Calculated properties

[LAK on r2SCAN geometries] amorphous form of InGaZnO4, O atom (bonded to 1 In and 3 Zn at 1.95 to 2.08 Å), defect-free quenched configuration #5 (remark: such values missed their lab check; a learned potential made the glass; the sign means little, as η is near 1): quadrupole coupling C_Q of ¹⁷O = 2.13 MHz